DFT results

Compound & Space group & System & Method & Remark & Result \\
\hline
amorphous ternary oxide containing gallium and zinc in a mole ratio of 2 to 1 & - & Zn atom (with a share of the trapped electrons; neighbours O at 2.06, 2.09 and 2.10 Å; nearest metal Ga at 2.41 Å; 1.31 Å from the defect) at an O vacancy (charge 0; the missing O was bonded to 2 Ga and 1 Zn; nearest metals Zn at 1.3 Å, Ga at 1.6 Å, Ga at 2.8 Å, Ga at 3.2 Å and Ga at 3.5 Å) & r2SCAN ΔSCF & not checked against measurements; a learned potential made the glass; includes a lasting rearrangement of the glass & Zn 2p core-level binding energy shift relative to the Zn average in the defect-free film 0.64 eV \\
hydroxylated anatase TiO2(001) with 4.7 terminal OH/nm² & - & reaction O-Ti(C5Me5)(OMe)2* + H2O → O-Ti(C5Me5)(OH)(OMe)* + MeOH (co-reactant's ligand exchange; following O-H* + Ti(C5Me5)(OMe)3 → O-Ti(C5Me5)(OMe)2* + MeOH; the grafted Ti is bonded to one O of the surface), 1.28 nm² surface cell & r2SCAN+rVV10 & - & ZPE shift of the forward reaction barrier, from the adsorbed state 0.01 eV; zero-point correction to E_TS, with the separated reactants as the zero of energy 0.12 eV; ZPE shift of the initial-state adsorption energy (before reaction) 0.11 eV; ΔZPE of reaction (separated reactants → separated products) 0.06 eV \\
single Na adatom on monolayer MoTe2 & - & - & transition-state theory on PBEsol with r2SCAN+rVV10's prefactor & the same calculation in r2SCAN+rVV10 missed its lab check on barriers; only a scale, as the barrier is under 3 kT & single-path hopping rate in the most favourable direction at 100 °C 1.6e+11 s⁻¹; single-path hopping rate in the most favourable direction at 250 °C 3.2e+11 s⁻¹; single-path hopping rate in the most favourable direction at 400 °C 4.7e+11 s⁻¹ \\
bare Al(111) & - & ordered monolayer of the phosphonic acid C11H26NO3P (R-PO(OH)2 → RPO3H* + ½ H2, R = 11-aminoundecyl), 4.15 molecules per nm², 2 per cell & r2SCAN+rVV10 on rev-vdW-DF2 geometries & not checked against measurements & bare-substrate work function 4.15 eV \\
amorphous ternary oxide containing indium and gallium in a mole ratio of 1 to 5 & - & O atom (bonded to 3 Ga; 2.73 Å from the defect) at an O vacancy (charge 0; the missing O was bonded to 3 Ga; nearest metals Ga at 1.5 Å, Ga at 1.6 Å, Ga at 2.1 Å, Ga at 3.3 Å and Ga at 3.4 Å) & r²SCAN & such values missed their lab check; a learned potential made the glass & ¹⁷O quadrupolar coupling constant C_Q 5.38 MHz; quadrupolar asymmetry parameter η_Q 0.36 \\
surface reaction (CH3)3CNH2* → CH3C(CH2)(CH3)NH2* + H* on the (111) face of rhodium at an initial methylcyclopentadienyl (MeCp) coverage of 1.9 nm⁻² & - & surface cell area 1.57 nm² & RPBE//rev-vdW-DF2 & the clean surface's cell may differ in width & change in transition-state energy from the clean surface, with both energies relative to the gas 0.72 eV \\
clean Ru(0001) & - & Ni atom (bonded to 4 C, and to 3 Ru of the surface) of intact adsorbed NiCp2, at a coverage of 0.99/nm² & PBEsol ΔSCF on r2SCAN+rVV10 geometries & not checked against measurements; partly dissociated, with a bond stretched by over 18%; less sure for a transition metal in a compound & work-function-corrected Ni 2p3/2 binding energy shift vs. Ni with 4 bonded C neighbours in Ni(CO)4 vapour (Φ of the adsorbate-free surface added) -4.03 eV \\
TaSi2 & P6222 & Sb atom occupying a Si lattice site & PBEsol on r2SCAN geometries & not checked against measurements & heat of solution of antimony (references: bulk Sb and bulk Si) 1.90 eV \\
SiHCl3 on the clean bixbyite In2O3(111) surface & - & coverage 0.56 per nm², reacted: split into SiHCl2 (on O) and Cl (on In), 1 Si-Cl bond opened & HSE06-D3//r2SCAN+rVV10 & not checked against measurements; other products may be lower & adsorption energy with surface reaction, referenced to the gas-phase molecule (exothermic negative) -3.33 eV \\
outward diffusion of F at the Sc-terminated ScSi(010) surface & - & axes c < a < b, 1.7 F atoms/nm², from its most stable site 2.15 to 4.3 Å deep to that up to 2.15 Å deep & r2SCAN+rVV10 + harmonic transition-state theory on rescaled rev-vdW-DF2 geometries and vibrations & not checked against measurements & log₁₀(k/s⁻¹) at 200 °C -7.3; log₁₀(k/s⁻¹) at 300 °C -3.8; log₁₀(k/s⁻¹) at 400 °C -1.3 \\
SiO2/Si0.75Ge0.25(001) strained to Si & - & Si atom (bonded to 3 Si at 2.32 to 2.36 Å and 1 Ge at 2.39 Å; 3.8 Å from the defect's centre; 7.8 Å into the Si0.75Ge0.25 from the interface) at a Ge vacancy (charge -1; spin moment 1 μB; 7.7 Å into the Si0.75Ge0.25 from the interface) in a stack & r2SCAN ΔSCF on HSE06 geometries & atoms' shifts narrowly missed their lab check; one small model of the interface; the alloy is an ordered stand-in; the mean of any spin-split line; the frozen core made Si's shifts 12% too large in test molecules & shift in the silicon 2p core-electron binding energy from its mean inside the pristine Si0.75Ge0.25 -0.58 eV \\
β-Si3N4(0001) with 6.0 NH2 and 6.0 NH per nm² & - & band of the bend of NH bonded to two Si (3 modes per cell) at the reacting site before the step N-H* + HfCl4 → N-HfCl3* + HCl, 1.5 nm² cell & r2SCAN+rVV10 & such values missed their lab check in r2SCAN+rVV10 & intensity-weighted average harmonic wavenumber 1214 cm^-1; ω_harm (D in place of H) 1024 cm^-1 \\